Calculated properties

Within LDA, Sc2InN3 in I4/mmm is found to have a computed E_gap of 0.4 eV.